* (001) Ir2Au4Be2Al surface in I4/mmm, slab: large: RPBE DFT (RPBE) adsorption energy for H* 0.23 eV, DFT (RPBE) adsorption energy for O* 2.64 eV, RPBE adsorption energy of H relative to that of O -2.40 eV
* CuAl in Pm-3m, (110) surface, slab: large: r2SCAN energy of chlorine adsorption with the regularized-restored SCAN (r²SCAN) functional -1.04 eV
* Sc6Sb5Se in C2/m: r2SCAN+rVV10 crystallographic density Dx 5.45 g/cm^3, E_compound − E_competing phases 2 meV per atom, cohesive energy Ec 4.75 eV atom⁻¹, DOS at the Fermi level 0.23 per eV per atom
* ErPt in Cmcm: r2SCAN with the RPA's correction RPA-corrected mean E_vac for a set of vacancies 2.00 eV
* GeS2 in Ibam, P on S's site: r2SCAN+rVV10, against HSE06's band edges donor ionization energy ΔED from the conduction band edge 1.85 eV, energy of the defect's acceptor level (E_VBM = 0) 2.06 eV, deepest defect level measured from the nearest band edge 1.18 eV, acceptor-related emission peak energy 1.73 eV, classical barrier for nonradiative carrier capture 2.32 eV
* Fe2MnGa in P4/mmm: r2SCAN mean specific surface energy of the Wulff polyhedron 1.93 J m⁻², Wulff area ratio A_{hkl}/A_total for the dominant form 47 %, particle flatness (Wulff model) 1, elongation of the crystal's equilibrium form 1.03, sphericity (Wulff construction) 0.96, E_f of a 5 nm nanoparticle 0.080 eV atom⁻¹
* Li10Sr5Ge4SiO20 in I-4: r2SCAN B0 93 GPa
* MgPtCd in F-43m: r2SCAN volume 21 Å3/atom